## Mo2S2Se2Te2W (space group P3m1), P3m1 order with 8% unlike pairs
LDA results
remark: doubtful: it includes the strain energy of another functional's geometry
energy relative to the P3m1 ordering with 0% unlike pairs: -1.301 meV per atom

## S2Se2Te2W3 (space group P3m1), P3m1 order with 4% unlike pairs
PET-OMAD-S+D3(BJ) (machine-learned potential) results
energy relative to the P3m1 ordering with 0% unlike pairs: -0.199 meV per atom